crystal; symmetry; system; theory; remark; hole effective mass mh* harmonically averaged over directions [m0]
trigonal ordered WS1.5Se0.5; P3m1, trigonal; -; PBE+D3(BJ); -; 0.689
monoclinic Sc2In2AlGaN6; Cm, monoclinic; 1/1 superlattice; PBE; doubtful; 2.071
triclinic ordered Mg0.5Zn0.5SiS3; P1, triclinic; 2/2 superlattice; PBEsol; doubtful; 1.582
CsAuO; Cmcm; -; r²SCAN; doubtful; 1.925
orthorhombic ordered NaTa0.5Nb0.5O3; Pmm2, orthorhombic; 2/2 superlattice; PBEsol; doubtful; 1.654
triclinic ordered YTa0.5Nb0.5O4; P1, triclinic; 2/2 superlattice; PBE; -; 1.920
orthorhombic BaPbTi2O6; Pmc21, orthorhombic; 2/2 superlattice; GLLB-SC; -; 1.087
monoclinic ordered GeS0.25Se0.25Te0.5; Pm, monoclinic; -; rev-vdW-DF2; doubtful: the gap is so narrow that the bands may be inverted; 0.211